First-principles data

Crystal	Symmetry	System	Functional	Electron affinity [eV]
tetragonal Lu2MoO6 (1 0 1)	I-42m	3.9 Å thin film	r²SCAN+rVV10	3.2
tetragonal actinium oxychloride (AcOCl)	P4/nmm	(1 0 0) surface, 10.5 Å thin film	optPBE-vdW	2.0
PbTi2O5	Pmmn	(100) surface, 7.4 Å film	DFT-HSE06	2.3
monoclinic ordered Mg0.5Cd0.5Te (0 1 0)	Cm	4.6 Å thin film	DFT-HSE06	3.0
In2Ga3PSb4	R3m	(11-20) surface, 8.7 Å film	HSE12s+SOC	3.8
monoclinic Li3Ba2NbN4 (0 0 1)	C2/c	9.6 Å thin film	r²SCAN+SOC	1.1
Ga2STe2	Imm2	(100) surface, 6.2 Å film	DFT (LDA)	4.1
orthorhombic BaAg2GeS4 (0 0 1)	I222	11.9 Å thin film	HISS	3.2
Cu2HgGeSTe3	Cm	(010) surface, 8.5 Å film	SCAN+rVV10	4.3
InAl3P2As2	R3m	(11-20) surface, 8.0 Å film	rev-vdW-DF2	4.1
monoclinic cobalt phosphosulphide (CoPS)	P21/c	(1 1 0) surface, 11.3 Å thin film	HISS	4.8
ScSe2	-	sheet	DFT-PBEsol	4.5